Computed values

* tetragonal AlAg7 (P4/mmm): r2SCAN+rVV10 (remark: doubtful) D(E) averaged from about 0.4 eV below to about 0.4 eV above EF 0.287 states/eV per atom
* trigonal TiSi4TaC6 (P3m1), Ga_Si (site 1 of 4), 1 in 16: DFT-PBEsol substitution energy 1.35 eV
* rhombohedral HgCd6S3Te4 (R3m), neutral S_Te (site 3 of 4), 42-atom cell, from the pure elements: r2SCAN+rVV10+SOC (remark: doubtful: it includes the strain energy of another functional's geometry) formation energy -0.50 eV
* tetragonal Al11Ti5 (P4mm), neutral V_Al (site 5 of 7), 32-atom cell, Ti-rich: optB88-vdW (remark: doubtful: it includes the strain energy of another functional's geometry) formation energy 1.59 eV
* B2 MnNi, Sn_Mn, 1 in 16: PBEsol+DMFT largest lasting magnetic moment of any d shell in the paramagnetic regime 3.663 μB, maximum instantaneous local moment of a d shell 3.791 μB
* tetragonal InSb2O4Br (P4/mmm), I_Br, 1 in 4: DFT-HSE06 computed largest Eg near the Fermi energy 1.751 eV, computed electronic gap between occupied and empty levels 1.751 eV
* cubic ZnAuGe (110) surface (F-43m), 6.4 Å film: optPBE-vdW (remark: doubtful: it includes the strain energy of another functional's geometry) surface energy 0.76 J/m^2
* hexagonal Laves phase WBe2, neutral W_Be (site 2 of 2), 36-atom cell, Be-rich: DFT-PBEsol formation energy 4.46 eV
* rhombohedral Ag3Pt3Te8 (R-3m), neutral Ag_Te (next to 1 Ag and 3 Pt), 28-atom cell: TASK D(E) averaged from about 0.4 eV below to about 0.4 eV above EF 0.489 states/eV per atom
* ZrRuFeSn (F-43m), (110) surface, 4.4 Å film: DFT-HSE06 computed band gap 0.00 eV
* tetragonal Sn2AlPt9 (P4/mmm): r2SCAN+rVV10 D(E) averaged from about 0.4 eV below to about 0.4 eV above EF 0.394 states/eV per atom
* tetragonal Rh4ZrLa2Sb3 (P-4m2), neutral V_Rh (site 1 of 3), 30-atom cell: DFT-HSE06 D(E) averaged from about 0.4 eV below to about 0.4 eV above EF 0.517 states/eV per atom
* cubic ZnIrTaMg (110) surface (F-43m), 13.3 Å film: r2SCAN+SOC surface energy 1.86 J/m^2
* MgZn3S2Se2 (Pm), neutral S vacancy (next to 4 Zn), 32-atom cell, from the pure elements: DFT-r2SCAN formation energy 4.15 eV
* W5As4, (110)-oriented film, about 14 Å thick, with Bi for the outermost As: DFT-PBEsol E_vac − EF 4.02 eV
* orthorhombic AlY3Se2 (001) surface (Immm), 12.7 Å film: HSE12s (remark: doubtful: it includes the strain energy of another functional's geometry) surface energy 1.02 J/m^2
* monoclinic NiMnSc2O6 (P2_1/c), neutral V_Ni, 40-atom cell, from the pure elements: DFT-r2SCAN (remark: not the ground state) formation energy 3.56 eV
* monoclinic Ni4PtMn (P2/m): DFT-PBEsol mean atomic volume 11.6 Å³ per atom
* monoclinic BiSb3Se4Te2 (Cm): r2SCAN+rVV10 electron effective mass 0.12 mₑ
* monoclinic BiSnCuSe3 (P2_1/m), neutral V_Sn, 24-atom cell: DFT-HSE06 (remark: doubtful) net spin magnetization integrated over the cell 0.000 μB
* trigonal Co2BaP2O8 (P-3): PBEsol+DMFT largest lasting magnetic moment of any d shell in the paramagnetic regime 2.875 μB, maximum instantaneous local moment of a d shell 2.896 μB
* monoclinic MoTaN2 (P2): DFT-r2SCAN Debye temperature from elastic wave velocities 613.4 K
* tetragonal Bi4Hf5 (001) surface (I4/m), 3.8 Å film: DFT-HSE06 D(E) averaged from about 0.2 eV below to about 0.2 eV above EF 0.778 states/eV per atom
* tetragonal W2Nb5Ta (100) surface (I4/mmm), 9.1 Å film: HISS D(E) averaged from about 0.2 eV below to about 0.2 eV above EF 0.688 states/eV per atom
* monoclinic Cu2RbCs3As2 (Pm), Ba_Rb, 1 in 4: WC (remark: doubtful: it includes the strain energy of another functional's geometry) substitution energy -0.17 eV
* HfMoSi4 (P4/mmm), neutral Si vacancy (14-fold site), 24-atom cell: rev-vdW-DF2 D(E) averaged from about 0.4 eV below to about 0.4 eV above EF 0.451 states/eV per atom
* chalcopyrite AlCuS2, Zr_Al, 1 in 10: DFT (LDA) net spin magnetization integrated over the cell 1 μB, highest spin moment of any atom 0.676 μB
* cubic AuNiNb6 (Pm-3), Pt_Ni, 1 in 4: AM05 D(E) averaged from about 0.4 eV below to about 0.4 eV above EF 1.157 states/eV per atom
* ZrNiCuAl (F-43m), (110) surface, 6.5 Å film: mTASK D(E) averaged from about 0.2 eV below to about 0.2 eV above EF 0.526 states/eV per atom
* tetragonal RuTa8 (110) surface (I4/mmm), 6.9 Å film: r2SCAN+SOC (remark: doubtful: it includes the strain energy of another functional's geometry) surface energy 2.83 J/m^2
* tetragonal NiNb4P (101) surface (P4/mcc), 7.7 Å film: DFT-PBEsol surface energy 2.54 J/m^2
* orthorhombic Cr2O3 (010) surface (Immm), 5.8 Å film: SOGGA (remark: not the ground state) total magnetic moment per atom 1.20 μ_B/atom